Within transition-state theory on optB88-vdW//r2SCAN+rVV10 (no better than guessing on published processes), the initial uptake of bis(ethylcyclopentadienyl)ruthenium after the inhibitor thiophene (100 Pa; a layer with a one-molecule gap in each cell wherever it stays) on clean TiN(100) versus NH$_2$/NH-terminated amorphous Si$_3$N$_4$ (4.3 and 4.3 nm⁻², respectively) (precursor pressure of 10 Pa) (remark: r2SCAN+rVV10 missed its lab check on sticking probabilities; first steps on ideal surfaces, not a film's selectivity; one patch of a glass that a learned potential made; the limits are for a further step that takes 1 s or no time; the slab has a lower form; this approach missed its lab check on selectivity) is found to have a lower limit of log10 of the uptake rate on TiN(100) over that on Si3N4 (150 °C) of 14.2, a lower limit of log10 of the uptake rate on TiN(100) over that on Si3N4 (250 °C) of 11.6, a lower limit of log10 of the uptake rate on TiN(100) over that on Si3N4 (350 °C) of 9.8, a upper limit of log10 of the uptake rate on TiN(100) over that on Si3N4 (150 °C) of 17.1, a upper limit of log10 of the uptake rate on TiN(100) over that on Si3N4 (250 °C) of 13.9 and a upper limit of log10 of the uptake rate on TiN(100) over that on Si3N4 (350 °C) of 11.8.